DFT results

We ran r2SCAN+rVV10 on RbNaMg₂P₂ [P4mm] and found that its calculated smallest direct band-gap energy Eg,dir is 1.77 eV.
We ran r²SCAN on Ca₂MgAg₄Ga₃ [P-4m2] and found that its unscreened Drude plasma energy is 5.82 eV, its smallest principal value of unscreened ħω_p is 5.37 eV, its lowest-energy plasmon is 10.91 eV, its localized surface plasmon resonance quality factor −ε1/ε2 at 633 nm is 1.8, its solar absorptance of an opaque sample is 23 % and its visible light transmission (VLT) through a 10 nm film is 43 %.